{"formula": "D03 Ta3W", "xc": "the Boltzmann equation for a metal (r²SCAN, scaled by Ziman's formula, with PBEsol's spin-orbit correction)", "phonon-limited resistivity at 77 K by Ziman's formula [μΩ cm]": 1.86}
{"formula": "As3Bi4Se", "sg": "Pm, monoclinic", "xc": "the Boltzmann equation for a metal (r²SCAN, scaled by Ziman's formula, with PBEsol's spin-orbit correction)", "phonon-limited resistivity at 77 K by Ziman's formula [μΩ cm]": 26.60}